GaAlPt₂NiTi (Pmm2), ordered Pmm2 structure with 50% unlike-atom pairs | HSE06 | computed band gap: 0.00 eV